Calculated properties

When O interstitial near the amorphous ZrO2/amorphous Al2O3 interface (4.9 Å into the amorphous Al2O3 from interface 1, bonded to 2 Al + 1 O at charge +2, bonded to 4 Al at charge -2) is calculated with r2SCAN (remark: one site in one model; shallow levels aren't counted; includes a wider rearrangement of the stack), the stable charge state q at E_F = E_V (amorphous ZrO2) is 1 e and the stable defect charge for the Fermi level at the bottom of the conduction band of amorphous ZrO2 is -2 e.